MgGaAlO4 (P4_122), magnesium interstitial; r²SCAN, against HSE06's band edges; defect's deepest level, from the nearer band edge: 1.64 eV
CuNbO3 (C2/m), W on Cu's site; r²SCAN, against HSE06's band edges; defect's deepest level, from the nearer band edge: 0.78 eV; peak of the defect's emission: 0.84 eV; defect's classical barrier to capture: 0.31 eV
KNaTe (Pnma), tellurium-site antimony; r²SCAN+rVV10, against HSE06's band edges; defect's deepest level, from the nearer band edge: 1.43 eV; defect's donor level, below the conduction-band bottom: 2.49 eV; dopant acceptor level above the valence-band top: 1.47 eV
monoclinic lanthanum orthotantalate (P2_1/c), copper at an interstitial site; r²SCAN, against HSE06's band edges; defect's deepest level, from the nearer band edge: 2.47 eV
Cd2OSe (I-42d), silver at an interstitial site; r²SCAN, against HSE06's band edges; defect's deepest level, from the nearer band edge: 0.15 eV
ilmenite-type ZnGeO3 (R-3), interstitial Cu; r²SCAN, against HSE06's band edges; defect's deepest level, from the nearer band edge: 1.76 eV
YCuW2O8 (P2/c), oxygen-site nitrogen; r²SCAN, against HSE06's band edges; defect's deepest level, from the nearer band edge: 0.30 eV; dopant acceptor level above the valence-band top: 0.30 eV
BiSbTe3 (R3m), interstitial N; r²SCAN+rVV10, against HSE06's band edges; defect's deepest level, from the nearer band edge: 0.19 eV
cubic diindium trioxide, copper at an interstitial site; r²SCAN, against HSE06's band edges; defect's deepest level, from the nearer band edge: 1.22 eV
Ag2CdSnSe3S (Cm), interstitial H; a hydrogen-like model (on r²SCAN+rVV10's band mass) (remark: a hydrogen-like estimate); defect's deepest level, from the nearer band edge: 0.01 eV; defect's donor level, below the conduction-band bottom: 0.01 eV
SnWO4 (Pnna), interstitial Ag; r²SCAN, against HSE06's band edges; defect's deepest level, from the nearer band edge: 0.46 eV
Ag2Zn(CO3)2 (R-3), oxygen-site nitrogen; r²SCAN+rVV10, against HSE06's band edges; defect's deepest level, from the nearer band edge: 1.05 eV; defect's donor level, below the conduction-band bottom: 2.36 eV; defect's acceptor level, above the valence-band top: 2.13 eV; defect's classical barrier to capture: 0.80 eV; peak energy of the acceptor's emission: 1.46 eV
BaZn2O3 (Immm), iron at an interstitial site; r²SCAN, against HSE06's band edges; defect's deepest level, from the nearer band edge: 1.35 eV
TbCuW2O8 (P-1), zinc at an interstitial site; r²SCAN, against HSE06's band edges (remark: 4f levels left out); defect's deepest level, from the nearer band edge: 0.97 eV
Ag3Sn2Ge3P6 (I-43m), silver-site palladium; a hydrogen-like model (on r²SCAN+rVV10's band mass) (remark: a hydrogen-like estimate); defect's deepest level, from the nearer band edge: 0.02 eV; dopant acceptor level above the valence-band top: 0.02 eV
Zn4Te3Se (P-43m), hydrogen at an interstitial site; r²SCAN+rVV10, against HSE06's band edges; defect's deepest level, from the nearer band edge: 0.95 eV; defect's donor level, below the conduction-band bottom: 0.95 eV; defect's acceptor level, above the valence-band top: 1.13 eV; formation energy of interstitial H⁺ at the valence-band top: 1.08 eV